With r2SCAN with HSE06 band edges, we obtain for a substitutional Mn impurity at the Zn site in Zn7MgSe8 [No. 216] (an ordered alloy, on the 4b site with 4 Se neighbours at a mean 2.47 Å) (remark: a further charge may be stable; this method missed its lab check) an only stable charge state of 0.00 e. With r2SCAN with HSE06 band edges, we obtain for a substitutional Gd impurity at the Ba site in rhombohedral barium titanate (remark: a further charge may be stable; this method missed its lab check) an only stable charge state of 1 e.